First-principles data

[r²SCAN] Pt2InF8 (#12), biaxial ε∥ = +3%, (010) plane: d_max from Pt to its first coordination shell = 2.048 Å
[r²SCAN] VCrPt4 (#47), uniaxial strain ε = +3% along [010] (remark: doubtful): d_max from Pt to its first coordination shell = 2.799 Å, mean lateral strain ε_lat = -1.087 %
[r²SCAN] NbPt (#51), uniaxial strain ε = +0.8% along [001]: d_max from Pt to its first coordination shell = 2.917 Å, mean lateral strain ε_lat = -0.212 %
[r²SCAN] TaVPt6 (#65), biaxial ε∥ = +0.8%, (001) plane: d_max from Pt to its first coordination shell = 2.809 Å, out-of-plane strain normal to (001) = -0.550 %
[r²SCAN] NbNiPt (#15), biaxial ε∥ = +4.5%, (001) plane: d_max from Pt to its first coordination shell = 2.917 Å, out-of-plane strain normal to (001) = -3.230 %
[r²SCAN] WCoPt (Imm2), -1% uniaxial strain along [010]: d_max from Pt to its first coordination shell = 2.713 Å, mean lateral strain ε_lat = 0.404 %
[r²SCAN] MnP-type platinum monogermanide (#62), biaxial ε∥ = +1.5%, (001) plane: d_max from Pt to its first coordination shell = 3.010 Å, out-of-plane strain normal to (001) = -1.502 %